Compound  Case  Theory  Remark  Binding energy of the Mo 3d5/2 photoemission line (zero at the Fermi level, calibrated using one measured line) [eV]  Molybdenum 3d5/2 core-electron binding energy shift (ΔCEBE) from the same level in the substrate [eV]
Mo(110)-(2×1)-O (θ = 1/2, 3-fold hollow sites)  surface Mo atom (bonded to 2 O and 10 Mo, and to O of the adsorbate; 1.1 Å below the adsorbate-free surface's top heavy atom) beside intact adsorbed EtCOOH, 0.89 nm⁻² coverage  RPBE ΔSCF on r²SCAN+rVV10 geometries  its lab check passed, but had no case like this  228.36  0.46